crystal  symmetry  method  near-Fermi-level density of states (DOS, window half-width ≈ 0.4 eV) [states/eV per atom]
ScRh3Si7  R-3c  HSE06  0.134